First-principles data

The (001) surface of Rb2PdH2 (I4/mmm) (6.3 Å film) was studied in GW (G0W0 from r2SCAN) (remark: doubtful), where its calculated band gap equals 2.14 eV.
Within PET-OMat-S (machine-learned potential), a neutral Fe vacancy (next to 6 Fe and 2 Rh) in Fe7Rh (Im-3m) (32-atom cell, Rh-rich) is found to have a formation enthalpy of 2.05 eV.
Within HSE, the neutral Zn vacancy (V(Zn)) (site 3 of 3) in monoclinic Pd1 Zn3 (C2/m, #12) (32-atom cell) is found to have a density of electronic states g(E) within roughly 0.4 eV on either side of the Fermi level of 0.261 states/eV per atom.
trigonal Co1 Fe1 Ni2 (P-3m1, #164) was studied in HISS (remark: doubtful: the run may have ended in a false, metastable or unconverged electronic or spin state), where its magnetic moment equals 1.59 Bohr magnetons per atom.
A sheet of CuAs2Se (P3m1) (2 layers) was studied in rVV10, where its density of electronic states g(E) within roughly 0.2 eV on either side of the Fermi level equals 0.497 states/eV per atom.
a monoclinic B1 Ga2 P3(010) slab (Cm, #8) (10.9 Å film) was studied in LDA, where its E_vac − E_CBM equals 5.12 eV.
tetragonal Al3 Ba1 Mg1 (I-4m2, #119) was studied in r²SCAN, where its unit-cell parameter a equals 4.621 Å and its c-axis length equals 11.81 Å.
A neutral Te vacancy in TaPd6Te (P4/mmm) (32-atom cell, from the pure elements) was studied in r2SCAN+SOC (remark: doubtful: it includes the strain energy of another functional's geometry), where its formation enthalpy equals 1.36 eV.